First-principles data

- W₃VSi₂C₆ [P3m1], pressurized to 2.5 GPa: HSE06 hybrid DFT computed band gap 0.0 eV